Relaxed structures from a DFT study of these cases:
- a regular Si-Si bond with added 2 Cl near the interface of SiO2 on Si(001) (model 2)
- a regular Si-Si bond near the interface of SiO2 on Si(001) (model 2)

They can include metastable forms and reference structures, such as a clean host or a free molecule. Learned potentials proposed many of the starting structures, and made any amorphous part.

A periodic cell (Cl2H6O84Si167, charge +1, net moment 1 μB), relaxed in r2SCAN:
259
Lattice="12.1738 0 0 0 12.1738 0 0.0833 -0.0539 29.9199" pbc="T T T"
H 12.136 8.184 0.059
Si 9.075 6.951 0.188
Si 7.033 10.751 0.535
O 7.856 7.934 0.644
Si 4.105 5.24 0.656
Si 0.924 0.413 0.834
O 8.609 5.576 0.908
O 3.843 6.788 1.046
H 3.515 1.228 1.105
Si 10.064 3.01 1.098
Si 11.165 7.755 1.081
O 2.032 11.419 1.141
Si 4.899 1.757 1.212
Si 0.028 4.094 1.222
Si 10.902 11.647 1.264
Si 7.314 8.837 1.921
O 2.97 9.091 1.879
Si 6.137 0.05 2.204
Si 8.727 4.594 2.214
Si 1.125 2.332 2.31
Si 4.725 3.753 2.364
Si 3.528 7.641 2.401
Si 2.502 10.556 2.447
Si 9.909 1.15 2.485
Si 12.046 6.066 2.457
Si 10.984 9.651 2.457
Si 6.73 4.266 3.517
Si 5.581 7.993 3.485
Si 7.915 0.656 3.629
Si 9.023 9.179 3.609
Si 4.343 11.488 3.604
Si 2.95 2.998 3.679
Si 1.786 6.667 3.696
Si 10.262 5.454 3.809
Si 0.624 10.215 3.823
Si 11.634 1.806 3.879
Si 6.117 6.117 4.875
Si 3.664 1.151 4.968
Si 7.293 2.472 4.979
Si 2.377 4.829 5.043
Si 9.626 7.341 5.032
Si 4.928 9.702 5
Si 8.478 10.984 5.004
Si 0.033 12.096 5.125
Si 10.953 3.65 5.151
Si 1.209 8.418 5.158
Si 5.472 1.819 6.338
Si 4.28 5.471 6.288
Si 1.88 0.551 6.409
Si 9.093 3.021 6.415
Si 7.842 6.684 6.384
Si 11.487 7.873 6.42
Si 3.092 9.078 6.387
Si 6.693 10.346 6.39
Si 10.316 11.529 6.395
Si 0.6 4.26 6.475
Si 6.086 0 7.724
Si 4.864 3.652 7.696
Si 3.663 7.253 7.729
Si 7.26 8.507 7.743
Si 9.717 1.183 7.757
Si 1.23 2.387 7.76
Si 8.482 4.856 7.752
Si 12.123 6.074 7.808
Si 10.918 9.713 7.763
Si 2.469 10.901 7.755
Si 7.902 0.572 9.112
Si 11.563 1.767 9.111
Si 3.05 3.037 9.092
Si 6.669 4.227 9.11
Si 10.3 5.436 9.143
Si 1.815 6.697 9.107
Si 5.452 7.888 9.111
Si 9.086 9.091 9.095
Si 0.602 10.317 9.09
Si 4.28 11.552 9.094
Si 3.664 1.198 10.443
Si 7.262 2.382 10.473
Si 10.927 3.585 10.47
Si 2.413 4.86 10.451
Si 6.073 6.067 10.461
Si 9.699 7.292 10.467
Si 1.197 8.519 10.482
Si 4.851 9.726 10.457
Si 8.505 10.907 10.462
Si 12.184 12.117 10.487
Si 1.863 0.585 11.816
Si 9.102 2.937 11.823
Si 0.58 4.238 11.805
Si 4.25 5.45 11.805
Si 7.888 6.696 11.83
Si 11.513 7.908 11.826
Si 3.02 9.174 11.823
Si 6.669 10.342 11.814
Si 10.344 11.457 11.828
Si 5.45 1.765 11.86
Si 1.244 2.419 13.134
Si 8.459 4.811 13.112
Si 12.082 6.068 13.143
Si 3.64 7.315 13.094
Si 9.684 1.068 13.17
Si 4.835 3.615 13.179
Si 7.29 8.551 13.191
Si 6.023 12.093 13.245
Si 10.982 9.685 13.293
Si 2.466 10.98 13.259
Si 11.583 1.691 14.376
Si 1.78 6.721 14.37
Si 6.684 4.199 14.51
Si 10.285 5.318 14.514
Si 5.438 7.93 14.481
Si 7.862 0.459 14.579
Si 3.029 3.027 14.562
Si 0.658 10.387 14.641
Si 9.088 9.2 14.656
Si 4.265 11.49 14.734
Si 9.077 7.033 15.544
Si 10.926 3.42 15.743
Si 7.398 2.381 15.823
Si 2.418 4.986 15.75
Si 6.132 6.112 15.761
Si 1.383 8.49 15.855
Si 12.149 0.073 15.965
Si 3.671 1.245 15.993
Si 4.855 9.552 16.109
Si 8.454 10.937 16.176
O 7.697 6.616 16.303
Cl 11.715 8.152 16.791
Si 0.523 4.245 16.965
Si 4.114 5.999 17.081
Si 10.129 0.133 17.247
Si 5.598 1.975 17.205
Si 9.331 2.456 17.195
Si 1.806 0.707 17.329
Si 3.25 8.25 17.369
Si 6.704 9.944 17.552
O 11.618 5.294 17.707
O 5.425 3.373 18.032
H 2.163 11.682 18.132
O 6.129 0.887 18.284
Si 1.508 2.76 18.479
O 9.124 3.226 18.65
Si 4.26 4.303 18.678
O 2.997 3.302 18.897
O 2.984 8.601 18.957
O 10.38 9.82 18.973
Si 6.017 11.626 19.009
O 10.719 7.158 19.249
Si 11.558 5.78 19.251
Si 10.625 11.394 19.344
O 6.207 7.039 19.496
Si 6.983 8.49 19.511
Cl 1.457 5.853 19.576
O 4.515 11.502 19.6
O 0.545 2.772 19.786
Si 10.118 8.517 19.893
O 12.138 11.656 19.896
O 8.524 8.308 20.028
O 4.751 4.876 20.106
Si 8.929 3.055 20.26
O 7.057 11.565 20.251
O 8.011 1.768 20.552
Si 2.969 8.406 20.583
H 6.263 9.246 20.555
O 9.646 11.837 20.561
Si 5.31 6.292 20.657
O 2.354 0.03 20.851
O 10.361 2.759 20.936
Si 8.197 0.232 21.02
O 8.241 4.352 20.955
O 4.03 7.239 21.017
Si 3.724 11.343 21
O 1.454 8.224 21.139
Si 11.944 2.7 21.2
O 10.955 8.812 21.239
Si 0.788 12.081 21.24
O 3.457 9.78 21.256
O 0.204 1.288 21.852
O 6.29 5.896 21.893
O 11.781 6.501 21.88
Si 12.226 8.063 21.929
O 0.136 3.916 22.183
O 4.619 11.848 22.235
Si 7.34 4.707 22.278
O 0.699 10.951 22.369
H 8.063 0.088 22.469
O 6.592 3.345 22.747
Si 12.043 5.307 22.943
O 0.129 8.681 23.422
O 8.26 5.19 23.526
O 1.185 5.768 23.727
Si 12.236 10.286 23.686
Si 4.613 0.053 23.804
O 10.725 10.843 23.823
O 4.93 1.624 23.866
O 10.821 5.28 23.976
Si 6.13 2.646 24.137
O 3.156 11.915 24.43
Si 9.427 4.786 24.587
O 5.729 11.426 24.635
O 9.553 3.176 24.734
O 7.345 1.834 24.85
O 8.222 10.666 24.798
O 3.265 5.183 25.015
O 5.599 6.395 24.952
O 6.329 8.908 24.951
O 0.951 10.623 24.994
O 5.585 3.801 25.109
Si 9.735 11.128 25.072
Si 1.684 5.383 25.202
O 9.679 0.56 25.308
Si 6.738 10.414 25.362
Si 8.839 1.932 25.476
Si 4.773 5.122 25.511
O 0.983 3.963 25.599
Si 2.42 11.029 25.555
Si 6.055 7.632 25.885
O 3.31 9.727 25.91
O 9.195 5.481 26.032
O 1.318 6.601 26.209
O 10.333 10.18 26.235
O 2.935 2.494 26.561
O 7.392 7.268 26.716
O 0.474 1.544 26.816
Si 1.387 2.906 26.769
O 4.874 7.934 26.944
O 8.758 2.274 27.049
O 6.674 10.546 26.992
O 2.232 11.806 26.958
O 4.751 5.188 27.127
H 3.627 2.634 27.216
Si 8.29 6.041 27.255
Si 3.738 9.008 27.309
O 12.037 8.491 27.493
Si 1.112 7.422 27.596
Si 11.16 9.87 27.578
Si 0.93 0.239 27.697
O 7.324 4.834 27.761
O 2.441 8.29 27.948
O 12.056 11.194 27.859
O 5.459 2.93 28.078
O 1.121 3.691 28.141
Si 5.792 4.524 28.155
O 5.512 0.306 28.265
O 4.42 10.067 28.343
Si 5.835 10.879 28.367
O 9.29 0.158 28.486
Si 8.879 1.727 28.549
O 9.176 6.599 28.499
O 0.928 6.274 28.743
O 10.03 9.792 28.765
Si 5.873 1.685 29.044
O 1.255 0.775 29.193
O 7.466 1.815 29.324
Si 1.314 4.778 29.297
O 9.891 2.644 29.41
O 5.504 5.125 29.62
Si 9.401 11.099 29.575
O 2.891 4.697 29.733

A periodic cell (Cl2H6O84Si167, charge +2), relaxed in r2SCAN:
259
Lattice="12.1738 0 0 0 12.1738 0 0.0833 -0.0539 29.9199" pbc="T T T"
H 12.144 8.175 0.066
Si 9.079 6.938 0.187
Si 7.036 10.74 0.532
O 7.861 7.922 0.644
Si 4.112 5.227 0.66
Si 0.927 0.4 0.839
O 8.613 5.565 0.912
O 3.847 6.775 1.05
H 3.521 1.213 1.109
Si 10.071 2.997 1.098
Si 11.169 7.742 1.082
O 2.036 11.407 1.145
Si 4.905 1.745 1.213
Si 0.034 4.08 1.225
Si 10.905 11.635 1.265
Si 7.317 8.825 1.917
O 2.974 9.077 1.884
Si 6.142 0.037 2.203
Si 8.731 4.579 2.214
Si 1.129 2.318 2.315
Si 4.729 3.739 2.368
Si 3.532 7.627 2.403
Si 2.506 10.543 2.448
Si 9.915 1.137 2.489
Si 12.049 6.053 2.459
Si 10.987 9.637 2.458
Si 6.734 4.25 3.519
Si 5.586 7.977 3.486
Si 7.919 0.642 3.629
Si 9.025 9.164 3.608
Si 4.349 11.474 3.603
Si 2.955 2.982 3.682
Si 1.789 6.652 3.697
Si 10.266 5.438 3.811
Si 0.627 10.2 3.823
Si 11.639 1.792 3.883
Si 6.12 6.101 4.875
Si 3.67 1.135 4.969
Si 7.297 2.456 4.98
Si 2.381 4.813 5.045
Si 9.628 7.326 5.031
Si 4.931 9.686 4.999
Si 8.482 10.969 5.002
Si 0.04 12.08 5.127
Si 10.956 3.635 5.155
Si 1.211 8.402 5.157
Si 5.478 1.801 6.34
Si 4.284 5.454 6.29
Si 1.888 0.534 6.412
Si 9.096 3.004 6.419
Si 7.845 6.668 6.385
Si 11.489 7.856 6.418
Si 3.095 9.061 6.385
Si 6.696 10.329 6.388
Si 10.321 11.512 6.391
Si 0.605 4.242 6.477
Si 4.866 3.634 7.698
Si 3.664 7.238 7.728
Si 7.262 8.491 7.742
Si 6.091 12.154 7.725
Si 9.725 1.162 7.755
Si 1.236 2.369 7.762
Si 8.482 4.841 7.754
Si 12.126 6.057 7.806
Si 10.922 9.697 7.76
Si 2.475 10.88 7.758
Si 7.911 0.547 9.109
Si 11.57 1.744 9.111
Si 3.054 3.016 9.097
Si 6.669 4.211 9.112
Si 10.304 5.417 9.14
Si 1.818 6.679 9.105
Si 5.452 7.875 9.109
Si 9.09 9.075 9.092
Si 0.605 10.3 9.089
Si 4.288 11.53 9.099
Si 3.666 1.172 10.447
Si 7.269 2.358 10.461
Si 10.93 3.562 10.464
Si 2.416 4.843 10.451
Si 6.066 6.057 10.46
Si 9.703 7.275 10.459
Si 1.202 8.502 10.479
Si 4.863 9.706 10.469
Si 8.513 10.886 10.468
Si 12.187 12.095 10.492
Si 1.864 0.558 11.826
Si 5.464 1.736 11.846
Si 9.107 2.908 11.813
Si 0.583 4.209 11.8
Si 4.245 5.437 11.814
Si 7.891 6.678 11.816
Si 11.517 7.89 11.82
Si 3.021 9.159 11.824
Si 6.684 10.324 11.832
Si 10.349 11.438 11.838
Si 1.243 2.394 13.138
Si 8.445 4.787 13.081
Si 12.061 6.039 13.126
Si 3.636 7.314 13.109
Si 9.678 1.048 13.177
Si 4.85 3.586 13.155
Si 7.314 8.517 13.201
Si 10.987 9.656 13.299
Si 2.477 10.953 13.278
Si 6.032 12.081 13.256
Si 11.579 1.664 14.379
Si 1.754 6.665 14.369
Si 3.059 2.982 14.532
Si 6.688 4.173 14.493
Si 10.26 5.295 14.484
Si 5.453 7.913 14.488
Si 7.86 0.454 14.601
Si 9.113 9.192 14.692
Si 0.65 10.371 14.663
Si 4.278 11.477 14.75
Si 9.057 7.006 15.523
Si 10.889 3.399 15.725
Si 2.475 4.939 15.71
Si 6.14 6.078 15.744
Si 7.39 2.383 15.842
Si 1.631 8.511 15.79
Si 12.151 0.072 15.993
Si 3.677 1.232 16.005
Si 4.963 9.566 16.118
Si 8.477 10.943 16.199
O 7.688 6.589 16.299
Si 0.517 4.288 16.843
Si 4.151 5.965 17.072
Si 5.592 1.96 17.225
Si 9.319 2.462 17.221
Si 10.134 0.141 17.277
Si 1.788 0.783 17.334
O 11.695 5.594 17.325
Si 3.423 8.249 17.363
Cl 12.185 8.512 17.392
Si 6.764 9.943 17.593
O 5.355 3.311 18.109
H 2.123 11.809 18.215
O 6.174 0.859 18.262
Si 1.415 2.857 18.463
Si 11.882 6.68 18.453
O 9.126 3.254 18.661
Si 4.226 4.305 18.708
O 2.88 3.423 18.924
O 3.004 8.587 18.923
O 10.221 9.831 19.038
Si 6.032 11.625 19.033
O 10.581 7.154 19.222
Cl 1.318 5.99 19.442
Si 10.574 11.401 19.386
O 6.138 7.042 19.516
Si 6.926 8.482 19.555
O 4.516 11.53 19.592
O 0.426 2.843 19.74
O 12.108 11.582 19.905
Si 10.006 8.52 19.962
O 4.695 4.884 20.137
O 8.437 8.262 20.152
Si 8.889 3.1 20.271
O 7.055 11.577 20.289
O 7.982 1.8 20.541
Si 2.955 8.432 20.565
H 6.178 9.263 20.559
O 9.636 11.9 20.607
Si 5.259 6.295 20.694
O 2.328 0.041 20.817
O 8.168 4.39 20.938
O 10.311 2.848 20.986
O 3.969 7.241 21.03
Si 3.707 11.372 20.987
Si 8.174 0.28 21.054
O 1.416 8.262 21.067
Si 11.899 2.733 21.192
O 10.93 8.778 21.242
O 3.443 9.803 21.225
Si 0.767 12.078 21.227
O 0.162 1.297 21.782
O 6.239 5.908 21.925
O 11.812 6.495 21.875
Si 12.224 8.052 21.927
O 0.166 3.921 22.172
O 4.59 11.87 22.228
Si 7.306 4.722 22.295
O 0.706 10.982 22.386
H 8.035 0.16 22.504
O 6.577 3.35 22.761
Si 12.051 5.307 22.945
O 0.154 8.692 23.402
O 8.252 5.201 23.521
O 1.186 5.764 23.739
Si 0.07 10.294 23.694
Si 4.606 0.052 23.807
O 10.726 10.83 23.823
O 4.924 1.622 23.873
O 10.813 5.267 23.954
Si 6.124 2.642 24.154
O 3.154 11.907 24.437
Si 9.42 4.783 24.58
O 5.734 11.412 24.605
O 9.537 3.174 24.723
O 8.224 10.657 24.793
O 7.34 1.824 24.854
O 6.33 8.898 24.947
O 3.266 5.177 25.022
O 5.603 6.385 24.962
O 0.953 10.617 25.004
O 5.584 3.794 25.128
Si 9.735 11.121 25.074
Si 1.685 5.374 25.214
O 9.679 0.555 25.297
Si 6.737 10.406 25.353
Si 8.838 1.926 25.474
Si 4.771 5.117 25.527
O 0.982 3.953 25.601
Si 2.424 11.022 25.568
Si 6.06 7.626 25.889
O 3.313 9.72 25.916
O 9.197 5.479 26.025
O 1.318 6.591 26.219
O 10.337 10.177 26.237
O 2.937 2.492 26.556
O 7.399 7.267 26.718
O 0.475 1.535 26.821
Si 1.388 2.897 26.772
O 4.879 7.929 26.949
O 8.767 2.266 27.048
O 6.666 10.547 26.982
O 2.236 11.8 26.968
O 4.748 5.186 27.142
H 3.626 2.609 27.219
Si 8.294 6.036 27.253
Si 3.741 9 27.315
O 12.04 8.482 27.498
Si 1.115 7.413 27.605
Si 11.162 9.861 27.582
Si 0.931 0.232 27.704
O 7.325 4.829 27.756
O 12.059 11.185 27.866
O 2.444 8.282 27.954
O 5.464 2.923 28.081
O 1.125 3.683 28.143
Si 5.796 4.517 28.16
O 5.514 0.301 28.267
O 4.421 10.06 28.348
Si 5.835 10.874 28.363
O 9.292 0.147 28.485
Si 8.885 1.717 28.548
O 9.181 6.586 28.499
O 0.934 6.266 28.753
O 10.031 9.781 28.767
Si 5.879 1.678 29.045
O 1.256 0.769 29.2
O 7.472 1.806 29.324
Si 1.322 4.768 29.3
O 9.899 2.629 29.412
O 5.515 5.112 29.63
Si 9.403 11.088 29.574
O 2.897 4.683 29.738

A periodic cell (Cl2H6O84Si167, charge +1, net moment 1 μB), relaxed in r2SCAN:
259
Lattice="12.1738 0 0 0 12.1738 0 0.0833 -0.0539 29.9199" pbc="T T T"
H 12.135 8.172 0.064
Si 9.075 6.937 0.188
Si 7.033 10.739 0.535
O 7.856 7.921 0.641
Si 4.106 5.224 0.661
Si 0.923 0.4 0.843
O 8.608 5.562 0.908
O 3.836 6.772 1.048
H 3.517 1.214 1.1
Si 10.065 2.997 1.1
Si 11.164 7.742 1.085
O 2.03 11.405 1.144
Si 4.9 1.744 1.214
Si 0.029 4.081 1.23
Si 10.9 11.634 1.267
Si 7.313 8.822 1.92
O 2.968 9.076 1.881
Si 6.136 0.036 2.207
Si 8.726 4.58 2.215
Si 1.123 2.318 2.318
Si 4.724 3.738 2.369
Si 3.525 7.625 2.404
Si 9.906 1.137 2.488
Si 12.044 6.053 2.463
Si 10.981 9.637 2.461
Si 2.5 10.541 2.45
Si 6.729 4.25 3.521
Si 5.578 7.975 3.486
Si 7.912 0.642 3.633
Si 9.019 9.164 3.611
Si 4.341 11.472 3.607
Si 2.95 2.982 3.685
Si 1.784 6.652 3.701
Si 10.259 5.439 3.813
Si 0.622 10.199 3.825
Si 11.63 1.792 3.884
Si 6.113 6.1 4.879
Si 3.663 1.134 4.973
Si 7.29 2.457 4.984
Si 2.374 4.813 5.049
Si 9.621 7.325 5.035
Si 4.924 9.684 5.001
Si 8.474 10.968 5.006
Si 0.031 12.081 5.127
Si 10.949 3.635 5.157
Si 1.204 8.402 5.161
Si 5.47 1.802 6.346
Si 4.276 5.453 6.295
Si 1.877 0.534 6.413
Si 9.09 3.006 6.423
Si 7.838 6.669 6.389
Si 11.483 7.856 6.423
Si 3.087 9.061 6.39
Si 6.688 10.327 6.391
Si 10.315 11.512 6.396
Si 0.598 4.242 6.481
Si 4.859 3.635 7.706
Si 3.658 7.237 7.734
Si 7.256 8.491 7.748
Si 6.083 12.152 7.726
Si 9.718 1.163 7.758
Si 1.228 2.368 7.767
Si 8.476 4.842 7.76
Si 12.119 6.057 7.811
Si 10.913 9.696 7.766
Si 2.463 10.882 7.759
Si 7.903 0.546 9.109
Si 11.563 1.744 9.117
Si 3.043 3.018 9.105
Si 6.662 4.213 9.119
Si 10.298 5.419 9.148
Si 1.81 6.679 9.112
Si 5.446 7.875 9.115
Si 9.083 9.074 9.1
Si 0.597 10.297 9.095
Si 4.274 11.532 9.096
Si 3.659 1.173 10.451
Si 7.268 2.356 10.46
Si 10.922 3.562 10.47
Si 2.402 4.844 10.464
Si 6.067 6.06 10.471
Si 9.693 7.274 10.47
Si 1.19 8.499 10.488
Si 4.853 9.714 10.464
Si 8.502 10.888 10.47
Si 12.174 12.09 10.499
Si 1.856 0.556 11.826
Si 5.459 1.742 11.847
Si 9.094 2.919 11.816
Si 0.566 4.22 11.817
Si 4.24 5.44 11.816
Si 7.885 6.682 11.836
Si 11.509 7.887 11.834
Si 3.015 9.156 11.824
Si 6.671 10.319 11.826
Si 10.34 11.427 11.849
Si 1.234 2.394 13.137
Si 8.469 4.792 13.095
Si 3.634 7.316 13.116
Si 9.674 1.051 13.169
Si 4.857 3.593 13.158
Si 12.018 6.034 13.158
Si 7.32 8.544 13.199
Si 6.031 12.082 13.246
Si 10.952 9.641 13.318
Si 2.469 10.949 13.279
Si 11.569 1.672 14.379
Si 1.741 6.661 14.359
Si 3.058 2.984 14.523
Si 6.696 4.187 14.49
Si 10.196 5.373 14.542
Si 5.465 7.912 14.478
Si 7.862 0.451 14.594
Si 9.094 9.097 14.707
Si 0.637 10.361 14.656
Si 4.28 11.476 14.743
Si 10.886 3.434 15.694
Si 2.473 4.939 15.703
Si 6.171 6.094 15.75
Si 7.399 2.386 15.828
Si 1.638 8.507 15.78
Si 9.16 7.037 15.899
Si 12.153 0.071 15.983
Si 3.684 1.235 15.995
Si 4.972 9.564 16.108
Si 8.504 10.918 16.154
O 7.637 6.584 16.405
Si 0.528 4.262 16.836
Si 4.157 5.964 17.046
Si 5.605 1.965 17.213
Si 9.338 2.467 17.197
Si 10.131 0.137 17.256
Si 1.797 0.772 17.323
Si 3.433 8.246 17.35
O 11.719 5.555 17.357
Cl 12.216 8.498 17.404
Si 6.783 9.954 17.571
O 5.373 3.321 18.094
H 2.138 11.789 18.192
O 6.167 0.869 18.268
Si 1.438 2.845 18.452
Si 11.902 6.668 18.454
O 9.133 3.248 18.649
Si 4.237 4.311 18.686
O 2.904 3.408 18.918
O 3.014 8.59 18.915
O 10.252 9.825 19.033
Si 6.041 11.624 19.017
O 10.631 7.143 19.269
Cl 1.352 5.986 19.444
Si 10.585 11.402 19.362
O 6.149 7.048 19.505
Si 6.944 8.486 19.524
O 4.526 11.521 19.589
O 0.455 2.844 19.739
O 12.117 11.593 19.896
Si 10.026 8.517 19.956
O 4.705 4.889 20.12
O 8.455 8.259 20.129
Si 8.902 3.099 20.254
O 7.058 11.583 20.283
O 7.997 1.802 20.545
H 6.205 9.263 20.54
Si 2.96 8.43 20.55
O 9.646 11.895 20.59
Si 5.268 6.3 20.674
O 2.338 0.042 20.817
O 8.181 4.387 20.931
Si 8.187 0.277 21.039
O 10.326 2.856 20.971
O 3.978 7.243 21.024
Si 3.714 11.366 20.978
O 1.419 8.268 21.061
Si 11.914 2.738 21.179
O 3.443 9.8 21.223
Si 0.773 12.085 21.216
O 10.925 8.789 21.257
O 0.172 1.303 21.78
O 6.246 5.907 21.912
O 11.818 6.502 21.881
Si 12.227 8.06 21.919
O 0.17 3.923 22.172
O 4.593 11.862 22.227
Si 7.311 4.723 22.278
O 0.708 10.992 22.381
H 8.053 0.151 22.49
O 6.58 3.353 22.753
Si 12.054 5.309 22.941
O 0.168 8.697 23.399
O 8.253 5.197 23.515
O 1.188 5.761 23.744
Si 0.075 10.298 23.685
Si 4.61 0.051 23.8
O 10.729 10.829 23.822
O 4.929 1.622 23.868
O 10.816 5.268 23.954
Si 6.128 2.644 24.143
O 3.16 11.913 24.441
Si 9.421 4.784 24.573
O 5.735 11.413 24.608
O 9.542 3.175 24.724
O 7.343 1.827 24.849
O 8.226 10.656 24.796
O 6.331 8.898 24.948
O 3.266 5.17 25.026
O 5.599 6.387 24.958
O 0.954 10.626 24.999
O 5.586 3.793 25.123
Si 9.738 11.121 25.07
Si 1.685 5.37 25.216
O 9.68 0.555 25.296
Si 6.738 10.407 25.353
Si 8.839 1.927 25.471
Si 4.774 5.114 25.523
O 0.983 3.95 25.607
Si 2.424 11.026 25.565
Si 6.057 7.626 25.887
O 3.311 9.72 25.913
O 9.193 5.479 26.021
O 1.321 6.588 26.222
O 10.338 10.177 26.236
O 2.934 2.485 26.578
O 7.394 7.263 26.718
O 0.473 1.532 26.823
Si 1.385 2.896 26.78
O 4.876 7.93 26.946
O 8.767 2.264 27.046
O 6.666 10.546 26.982
O 2.236 11.798 26.969
O 4.753 5.186 27.138
H 3.625 2.628 27.233
Si 8.293 6.033 27.252
Si 3.739 9.002 27.313
O 12.038 8.481 27.497
Si 1.114 7.412 27.607
Si 11.161 9.861 27.582
Si 0.931 0.229 27.706
O 7.326 4.826 27.758
O 12.06 11.182 27.866
O 2.442 8.285 27.953
O 5.46 2.924 28.082
O 1.111 3.683 28.149
Si 5.795 4.517 28.162
O 5.514 0.301 28.265
O 4.421 10.062 28.345
Si 5.836 10.874 28.365
O 9.29 0.147 28.485
Si 8.884 1.718 28.547
O 9.179 6.586 28.498
O 0.934 6.266 28.755
O 10.028 9.781 28.765
Si 5.876 1.678 29.047
O 1.253 0.767 29.202
O 7.469 1.809 29.32
Si 1.317 4.767 29.306
O 9.896 2.632 29.41
O 5.51 5.115 29.629
Si 9.4 11.088 29.576
O 2.896 4.678 29.732
